r²SCAN run on O22 Ti13 (space group #2) (remark: the magnetic order is undecided) finished: site magnetic moment (max.) = 0.56 Bohr magnetons, magnetization = 0.25 T, absolute DOS spin polarization at E_F = 87 %, E(lowest non-FM order) − E(FM) = 1 meV per magnetic atom
r²SCAN run on CrTe5 (space group P2/m) (remark: the magnetic order is undecided) finished: site magnetic moment (max.) = 3.06 Bohr magnetons, magnetization = 0.00 T, absolute DOS spin polarization at E_F = 0.00 %, E(lowest non-FM order) − E(FM) = -1 meV per magnetic atom
r²SCAN run on A15 Ti3Pd (remark: the magnetic order is undecided) finished: site magnetic moment (max.) = 0.44 Bohr magnetons, magnetization = 0.09 T, absolute DOS spin polarization at E_F = 0.00 %, E(lowest non-FM order) − E(FM) = -6 meV per magnetic atom
r2SCANh run on Y7Cu16CoO32 (space group C2) (remark: the magnetic order is undecided) finished: site magnetic moment (max.) = 3.00 Bohr magnetons, magnetization = 0.08 T, E(lowest non-FM order) − E(FM) = -16 meV per magnetic atom
r²SCAN run on Fe3 Ni12 V1 (space group #123) (remark: the magnetic order is undecided) finished: site magnetic moment (max.) = 3.24 Bohr magnetons, magnetization = 0.00 T, absolute DOS spin polarization at E_F = 0.00 %, E(lowest non-FM order) − E(FM) = -2 meV per magnetic atom
r²SCAN run on Ni4 Si4 U3 (space group #71) finished: site magnetic moment (max.) = 2.12 Bohr magnetons, magnetization = 0.00 T, absolute DOS spin polarization at E_F = 0.00 %
r2SCAN+rVV10 run on BiCoO(AsO4) (space group P-1) finished: site magnetic moment (max.) = 2.53 Bohr magnetons, magnetization = 0.00 T, E(lowest non-FM order) − E(FM) = -8 meV per magnetic atom
r²SCAN run on Al3 Sb3 Ti4 Zr6 (space group #189) finished: site magnetic moment (max.) = 0.38 Bohr magnetons, magnetization = 0.00 T, absolute DOS spin polarization at E_F = 0.00 %, E(lowest non-FM order) − E(FM) = -7 meV per magnetic atom